We ran r²SCAN ΔSCF on r²SCAN+rVV10 geometries on a surface O atom (bonded to H and Si, and to Nb of the adsorbate; donating an H bond to O; 0.2 Å below the adsorbate-free surface's top heavy atom) beside intact adsorbed NbCl5 on α-cristobalite SiO2(101) with 4.9 single silanols per nm² (coverage 0.61 per nm²) (remark: its lab check passed, but had no case like this) and found that its oxygen 1s ionisation energy referred to the adsorbate-free surface's vacuum level after calibration against a single measured line is 539.06 eV, its O 1s binding energy shift relative to the substrate peak is 1.09 eV, its initial-state contribution to the substrate-referenced oxygen 1s binding-energy shift is 1.26 eV and its O 1s final-state shift vs. the substrate line is -0.17 eV.